Calculated properties

According to HSE, a neutral O vacancy in Sr14Nb6O29 (P1) has a change of the net moment by a vacancy of 0.00 μB.
At the r²SCAN level, orthorhombic CuIn (Pnma, no. 62) shows a volume of 17.4 Å³/atom.
According to r²SCAN, orthorhombic YFeAl₄ (Pmma, no. 51) has a bulk modulus of 93 GPa.
According to r²SCAN, hexagonal La₂RhGe₃ (P6/mmm, no. 191) has a shear modulus of 52 GPa and a Young's modulus of 130 GPa.
According to G0W0 with spin-orbit coupling, Pb2IBrF2 (P4mm) has a theoretical band gap of 3.40 eV.
According to r2SCAN+rVV10, trigonal Rb₃Bi₂I₆Cl₃ (P3̄m1, no. 164) has an energy of formation of -1.24 eV/atom.
According to r2SCAN+rVV10, rhombohedral MgAlON (R3m, no. 160) has a theoretical band gap of 3.75 eV.
At the r²SCAN level, Ta2Re3Mn (P63/mmc) shows a bulk modulus of 270 GPa.
According to a search for hops corrected in HSE06 (with a learned potential, which alone relaxed some or all structures), trigonal RaGe₄O₉ (P321, no. 150) has a migration barrier for interstitial Cu along the easiest path, by HSE06 of 1.371 eV.
At the r²SCAN level, Mn3Ru2Si3 (P63/mcm) shows a net moment of 0.00 μB/atom.
At the r²SCAN level, DyHg2Sn (P4/mmm) (remark: 4f moments left out) shows a net moment of 0.00 μB/atom.
According to r²SCAN, orthorhombic Sc₄C₂Se (Cmcm, no. 63) has a density of 4.16 g/cm³, an energy above competing phases of 24 meV/atom, a cohesive energy of 5.87 eV/atom and a states at Fermi level of 0.37 per eV per atom.
At the r²SCAN level, the (111) facet of cubic Gd₃InO₆ (Ia3̄, no. 206) (on: cation) (remark: with the H2O and NH3 split) shows an adsorption energy of H2O on a metal or metalloid ion less that of NH3 of -0.79 eV.
According to r²SCAN, Ta4Mo3Rh (Pmmm) has a mean linear thermal expansion at 300 K in the full quasi-harmonic approximation by r2SCAN of 5.8 10⁻⁶/K and a share of the positive part of the expansion at 300 K that modes with a negative Grüneisen parameter cancel, by r2SCAN of 0.00 %.
According to r2SCAN+U, monoclinic NaLi₂₃Mn₄Cl₃₂ (C2/m, no. 12) (remark: the magnetic order is undecided) has a net moment of 0.00 μB/atom.
According to vdW-DF3-opt2, hexagonal Ba₄Cu (P6₃/mmc, no. 194) has a volume of 48.9 Å³/atom.